First-principles data

HSE06-D3(BJ)//r2SCAN+rVV10 run on α-cristobalite SiO2(101) surface with 4.9 single silanol groups/nm², reaction Ga-O-H* + Zr(NMe2)4 → Ga-O-Zr(NMe2)3* + HNMe2 (next cycle's ligand exchange; following O-H* + GaMe3 → O-GaMe2* + CH4 and then O-GaMe2* + H2O → O-GaMe(OH)* + CH4 and then O-GaMe(OH)* + H2O → O-Ga(OH)2* + CH4; the grafted Ga is bonded to one O and one OH of the surface), 1.63 nm² supercell (remark: not checked against measurements; includes a rearrangement of the surface; the starting surface has a lower form) finished: adsorption energy before reaction (negative if bound) = -2.41 eV
rev-vdW-DF2//r2SCAN+rVV10 run on dimer-reconstructed Ge(100)-(2×1) surface with each dimer atom capped by one I, etch step (*Ge)2(*GeI)GeI + Br(g) → (*Ge)2GeIBr + *GeI• (Br• breaking the Ge-Ge dimer bond), 1.28 nm² surface cell (remark: not checked against measurements; the radical is already chemically bound; without the halogen atom's spin-orbit coupling) finished: adsorption energy before reaction (negative if bound) = -0.92 eV